Simulation summary

NbN [Fm-3m], in shear on (111) along [11-2], other stresses relaxed by RPBE (remark: not checked against measurements; in r2SCAN the structure is unstable, or nearly so, even before it's strained; earlier instabilities weren't tested) => engineering shear strain at peak shear stress 10.5 %
AuCd-type PtMo, geometry optimized at the r²SCAN level, axis convention b < a < c by LAK => Sharvin conductance per unit area through the (001) plane 0.402 ×10¹⁵ S/m², Sharvin conductance per unit area through the (100) plane 0.693 ×10¹⁵ S/m², Sharvin conductance per unit area through the (010) plane 0.803 ×10¹⁵ S/m², Sharvin conductance per unit area through the (110) plane 0.847 ×10¹⁵ S/m², Sharvin conductance per unit area through the (101) plane 0.606 ×10¹⁵ S/m², Sharvin conductance per unit area through the (011) plane 0.757 ×10¹⁵ S/m²
the gas-phase reaction Al(CH2CHCH2)(N(CH3)2)2 → Al(N(CH3)2) + CH3N(CH3)CH2CHCH2 by transition-state theory on ωB97M-V//PBE0-D3(BJ) with Lindemann falloff (remark: this method missed its lab check on main-group rates; the saddle lies below the separated products) => log10 of the pressure-dependent rate constant in s⁻¹ at 300 °C and 100 Pa of N₂ -4.4
cubic AlNi [Pm3̄m], sulfur trapped by the aluminum vacancy, sulfur with 8 Ni and 6 Al in its coordination shell by RPBE on rescaled r²SCAN geometries (remark: not checked against measurements; the lone vacancy reconstructs, with one Ni atom moved from its own site to a site of Al) => E_b of interstitial S to the vacancy (no ZPE, E_b > 0 for attraction) 3.34 eV, energy released when the vacancy captures an interstitial S atom (positive if exothermic, with r²SCAN zero-point correction) 3.40 eV